Formula, Symmetry, Theory, Result, lab value
Ag₂Th₂O₅, C2/m, DFT-HSE06, theoretical bandgap energy 3.67 eV, -
Li2CuO2, C2/c, DFT-r2SCAN, theoretical density 4.19 g/cm3; decomposition energy ΔEd (compound minus competing phases) 111 meV/atom; cohesive energy per atom 3.99 eV/atom, "Li2CuO2 (Immm): density = 3.68 g/cm³ (single crystal, X-ray diffraction)"